Q: What does PBE0-D3(BJ)/SMD//B3LYP-D4 with no outer waters give for HF binding to [TiF(OH)(H$_{2}$O)$_{4}$]²⁺ in water (giving [TiF$_{2}$(H$_{2}$O)$_{4}$]²⁺ + H$_{2}$O) (remark: not checked against measurements, and ωB97M-V/SMD's mean absolute error on binding constants is 8.1 log units)?
A: The log K at 25 °C is 1.7.

Q: What does r2SCAN-D4//ωB97X-D3(BJ) give for the dissociative (e,2e) reaction of gas-phase SiOI$_{2}$ leading to neutral SiI$_{2}$ and the O⁺ ion (remark: not checked against measurements)?
A: The thermochemical threshold at 0 K is 19.33 eV.

Task: estimate the ωB97M-V/SMD//B3LYP-D4 result for the second transition state in the aqueous cleavage of the Ge-Si bond of GeH-Si at a corner of a ten-atom cage cut from silicon and capped with H, as on a (111) face, with Si elsewhere (a cluster model of SiGe) by OH⁻ (3 further explicit waters, etchant at 1 mol/L, direct path with no adduct; at this point: H transfer).
Answer: intrinsic atomic orbital partial charge on the central germanium atom 0.50 e and net atomic charge of the leaving Si from IAO population analysis -0.02 e

Q: What does HSE06 on r2SCAN+rVV10 geometries give for Si-doped polar orthorhombic HfO$_{2}$ (Pca2₁) with Si on 6.25% of cation sites ((001) film under -2% biaxial strain, one quasirandom Hf$_{30}$Si$_{2}$O$_{64}$ supercell, lowest of the unconstrained polarization-reversal paths found, 32 f.u. reversed) (remark: not checked against measurements; the saddle is unconfirmed)?
A: The barrier height for polarization switching is 10.8 meV per formula unit.

Q: What does RPBE on rescaled r2SCAN geometries give for a suspended 0.44 nm diameter [2$\bar{1}$$\bar{1}$0]-oriented nanowire of Os (space group P6$_{3}$/mmc) (3 atoms/cell)?
A: The g(E$_{F}$), electronic density of states per atom at the Fermi level is 0.788 states/(eV atom).

Task: estimate the RPBE//r2SCAN+rVV10 result for the reaction Al* + F* + Hhfac(g) → Al(hfac)* + HF(g) at a top Al atom (originally bonded to 5 F) on α-AlF$_{3}$(01$\bar{1}$2) at its fivefold-coordinated site (surface unit cell of 1.92 nm²) (remark: not checked against measurements).
Answer: reaction energy for uptake of the ligand 0.42 eV

Task: estimate the transition-state theory on CCSD(T)//PBE0-D3(BJ) result for the gas-phase reaction ZnH(NH2) → Zn + NH3 (remark: not checked against measurements).
Answer: log10 of the first-order rate coefficient at the high-pressure limit, in s⁻¹, at 200 °C -15.8, log10 of the first-order rate coefficient at the high-pressure limit, in s⁻¹, at 300 °C -10.7 and log10 of the first-order rate coefficient at the high-pressure limit, in s⁻¹, at 400 °C -7.1

Q: What does r2SCAN+rVV10 give for a freestanding anatase-phase (I41/amd) TiO$_{2}$ nanosheet with (112) faces and 6 cation layers (1 O per face in a 29 Å² surface unit cell, each replaced with 2 Cl) (remark: not checked against measurements)?
A: The average bond length d of surface Cl atoms with 1 cation neighbor is 2.23 Å, the mean Bader charge on surface chlorine atoms coordinated to 1 cation is -0.52 e, the average bond length of 2-fold coordinated surface Cl is 2.42 Å, the average Bader charge of surface Cl_2c is -0.58 e, the average bond length of 2-fold coordinated surface O is 1.79 Å and the average Bader charge of surface O_2c is -0.98 e.